| Formula | Space group | Method | Strain ε at the optimal simple lattice match with ZnO(0001) [%] |
|---|---|---|---|
| ZrTi2Sb | P42/mmc | DFT-r2SCAN | 14.6 |